Within HSE06, the (001) surface of La3InSn3 (space group C2/m) (14.7 Å film) is found to have a near-Fermi-level density of states (DOS, window half-width ≈ 0.2 eV) of 0.377 states/eV per atom.